{"formula": "Ba2TiNbO6", "sg": "P4/mmm", "xc": "LAK", "N(E) within ~0.2 eV of E_F [states/eV per atom]": 0.227}